Relaxed structures from a DFT study of Ti(HCl)(NH2)CpCl2 adsorbed on N/Ti-terminated TiN(100)

They can include metastable forms and reference structures, such as a clean host or a free molecule. Learned potentials proposed many of the starting structures, and made any amorphous part.

A slab (C5Cl3H8N61Ti61), relaxed in rev-vdW-DF2 with the first 60 atoms held:
138
Lattice="12.3329 0 0 -5.8037 10.882 0 0 0 25" pbc="T T F"
N 0.01 0 6
Ti 7.627 0.363 6
N 2.912 0.726 6
Ti 10.529 1.088 6
N 5.814 1.451 6
Ti 1.098 1.814 6
N 8.716 2.176 6
Ti 4 2.539 6
N -0.715 2.902 6
Ti 6.902 3.265 6
N 2.186 3.627 6
Ti 9.804 3.99 6
N 5.088 4.353 6
Ti 0.373 4.715 6
N 7.99 5.078 6
Ti 3.275 5.441 6
N -1.441 5.804 6
Ti 6.177 6.167 6
N 1.461 6.529 6
Ti -3.255 6.892 6
N 4.363 7.255 6
Ti -0.353 7.617 6
N 7.265 7.98 6
Ti 2.549 8.343 6
N -2.166 8.706 6
Ti 5.451 9.068 6
N 0.736 9.431 6
Ti -3.98 9.794 6
N 3.637 10.156 6
Ti -1.078 10.519 6
Ti 0.01 0 8.115
N 7.627 0.363 8.115
Ti 2.912 0.726 8.115
N 10.529 1.088 8.115
Ti 5.814 1.451 8.115
N 1.098 1.814 8.115
Ti 8.716 2.176 8.115
N 4 2.539 8.115
Ti -0.715 2.902 8.115
N 6.902 3.265 8.115
Ti 2.186 3.627 8.115
N 9.804 3.99 8.115
Ti 5.088 4.353 8.115
N 0.373 4.715 8.115
Ti 7.99 5.078 8.115
N 3.275 5.441 8.115
Ti -1.441 5.804 8.115
N 6.177 6.167 8.115
Ti 1.461 6.529 8.115
N -3.255 6.892 8.115
Ti 4.363 7.255 8.115
N -0.353 7.617 8.115
Ti 7.265 7.98 8.115
N 2.549 8.343 8.115
Ti -2.166 8.706 8.115
N 5.451 9.068 8.115
Ti 0.736 9.431 8.115
N -3.98 9.794 8.115
Ti 3.637 10.156 8.115
N -1.078 10.519 8.115
Ti 7.625 0.365 10.212
N 2.912 0.719 10.242
Ti 10.523 1.088 10.217
N 5.814 1.45 10.246
Ti 1.104 1.812 10.217
N 8.717 2.182 10.244
Ti 4.004 2.538 10.212
N -0.719 2.903 10.242
Ti 6.917 3.287 10.224
N 2.187 3.628 10.241
Ti 9.796 4.022 10.236
N 5.093 4.357 10.245
Ti 0.362 4.724 10.225
Ti 3.278 5.437 10.219
Ti 6.209 6.174 10.23
N 1.457 6.532 10.244
N 4.366 7.252 10.245
Ti -0.39 7.612 10.239
Ti 2.545 8.345 10.219
Ti 5.464 9.06 10.219
N 0.731 9.427 10.242
Ti -3.965 9.758 10.23
N 3.638 10.155 10.241
Ti -1.093 10.493 10.222
N -5.789 10.879 10.244
N 7.996 5.088 10.27
N -1.452 5.81 10.265
N 7.271 7.976 10.27
N -2.172 8.697 10.26
Ti -3.256 6.893 10.431
Ti 0.008 0.013 12.231
Ti 2.908 0.742 12.229
Ti 5.815 1.452 12.229
Ti 8.723 2.161 12.236
Ti -0.712 2.875 12.227
Ti 2.193 3.624 12.232
Ti 5.072 4.351 12.236
Ti 1.482 6.535 12.235
Ti 4.349 7.249 12.234
Ti 0.751 9.435 12.229
Ti 3.637 10.157 12.231
N 6.885 3.233 12.341
N 0.404 4.697 12.335
N 6.146 6.159 12.344
N 5.424 9.083 12.334
N -3.984 9.825 12.347
N 7.628 0.362 12.383
N 10.53 1.083 12.388
N 1.101 1.814 12.387
N 4.001 2.538 12.384
N 9.818 3.955 12.359
Ti 7.96 5.027 12.39
N 3.274 5.439 12.386
Ti -1.412 5.782 12.365
N -0.32 7.625 12.365
Ti 7.212 8.009 12.388
N 2.551 8.345 12.389
Ti -2.141 8.747 12.425
N -1.061 10.545 12.356
N -3.257 6.886 12.497
H -0.679 5.11 14.089
Ti -3.169 6.882 14.496
N -2.213 8.725 14.55
Cl 7.089 8.145 14.845
Cl 7.863 4.86 14.871
C -1.103 5.726 14.925
H 0.396 7.437 14.946
H -2.804 9.454 14.961
H -1.331 8.715 15.068
C -0.097 6.636 15.498
H -2.062 3.936 15.929
C -1.401 4.795 16.018
C 0.102 6.333 16.821
C -0.717 5.191 17.156
Cl -3.24 7.142 17.208
H -2.265 6.192 17.296
H 0.746 6.871 17.515
H -0.741 4.689 18.122
